First-principles data

According to GGA-PBEsol, Li2TaNbO6 (R3) has an average volume per atom of 10.6 Å^3/atom.